With r2SCAN, we obtain for (Gd, Ga)-codoped Hf0.5Zr0.5O2 in the antipolar Pbca structure (3.12% and 3.12% cation substitution, respectively, with compensating vacancies at 1.56% of O sites) (stress-free, one quasi-random Hf15Zr15GdGaO63 cell) (remark: not checked against measurements) an energy relative to the polar orthorhombic Pca2_1 phase of -11.2 meV per formula unit. With PBEsol, we obtain for tetragonal (P42/nmc) HfO2:Ba with Ba at a cation-site fraction of 9.38% and compensating V_O at an O-site fraction of 4.69% (stress-free, one quasi-random Hf29Ba3O61 cell) (remark: the same calculation in r2SCAN+rVV10 missed its lab check; a more distorted form of the stress-free polar phase is lower; the tetragonal cell is distorted, and is tetragonal only on average) an energy relative to the polar orthorhombic Pca2_1 phase of -67.4 meV per formula unit.